Crystal	System	Theory	Remark	Smallest Mo-Mo separation within the cluster [Å]	Shortest bond length to surface O [Å]	Total Bader charge of the cluster [e]	ms of the cluster (Hirshfeld, net) [μB]	Binding energy of the cluster to the surface, relative to the free cluster in the same frozen geometry (positive if bound) [eV]
Mo3 cluster adsorbed on clean IrO2(110)	most stable flat-lying geometry	r²SCAN+rVV10	may include a change of the surface itself; the thin slab distorts	2.24	1.96	3.21	0.9	12.98